First-principles data

low-density amorphous structure of InGaZnO4 at 5.53 grams per cubic centimetre, Ga atom (bonded to 4 O at 1.83 to 1.88 Å), no defects, quench #8 by HSE06 on r2SCAN geometries (remark: such values missed their lab check; a learned potential made the glass) => C_Q(⁷¹Ga) -11.0 MHz